{"compound": "CaCuPt2O6", "space_group": "Cmmm", "method": "r2SCAN", "magnetization M [μB/atom]": 0.00}
{"compound": "Ti4RuOs3", "space_group": "Im-3m", "method": "r2SCAN", "magnetization M [μB/atom]": 0.00}
{"compound": "Ba2AgInP2H2", "space_group": "Pmna", "method": "r2SCAN", "magnetization M [μB/atom]": 0.00}
{"compound": "Li4Mg4Pt3AuIn4", "space_group": "P-43m", "method": "PBEsol", "magnetization M [μB/atom]": 0.00}
{"compound": "Ta3W", "space_group": "Pm-3n", "method": "r2SCAN", "magnetization M [μB/atom]": 0.00}
{"compound": "Mo4Al3Ge5", "space_group": "P3212", "method": "r2SCAN", "magnetization M [μB/atom]": 0.00}
{"compound": "SrNd3Te4", "space_group": "Pm-3m", "method": "r2SCAN", "remark": "4f moments left out", "magnetization M [μB/atom]": 0.00}
{"compound": "Sr2RuC18H18Br4Cl2", "space_group": "P-1", "method": "r²SCAN+rVV10", "magnetization M [μB/atom]": 0.00}